{"compound": "Sr2Pd2Au2SiGe3", "space_group": "C2", "method": "PBEsol", "incompressibility [GPa]": 89}
{"compound": "Ca3BrCl5", "space_group": "Amm2", "method": "PBEsol", "ΔE_f [eV atom⁻¹]": -2.37}
{"compound": "rock-salt tantalum carbide", "system": "shear strain of +1.5% between the [001] and [110] directions", "method": "HSE06", "average DOS within approximately ±0.2 eV of the Fermi level [states/eV per atom]": 0.257, "Fermi velocity averaged over the Fermi surface [10⁵ m/s]": 11.63, "E_strained − E_unstrained [meV atom⁻¹]": 1.593, "shearing stress (τ) [GPa]": 3.163}
{"compound": "TiIr4Pt", "space_group": "F-43m", "method": "LDA", "average DOS within approximately ±0.2 eV of the Fermi level [states/eV per atom]": 1.307}
{"compound": "ordered Mg0.75Hg0.25S", "space_group": "Cmmm", "method": "SevenNet-l3i5 (machine-learned potential)", "remark": "doubtful: the cell is unstable against strain in DFT", "incompressibility [GPa]": 74}
{"compound": "InGaO3", "space_group": "Cmc21", "system": "+1.5% uniaxial strain along [100]", "method": "HSE06+D3(BJ)", "theoretical minimum vertical band gap [eV]": 3.419, "E_strained − E_unstrained [meV atom⁻¹]": 1.738, "stress along the uniaxial loading direction (positive for tension) [GPa]": 2.997, "experiment": "unstrained InGaO3 (β-Ga2O3 type, C2/m): band gap = 3.3 eV (approximate)"}
{"compound": "LaCuSnS3", "space_group": "Ama2", "method": "r2SCAN", "theoretical minimum vertical band gap [eV]": 1.855}
{"compound": "Ac2Lu2Te5S", "space_group": "Cm", "method": "r²SCAN+D3(BJ)-ATM", "ΔE_f [eV atom⁻¹]": -1.85}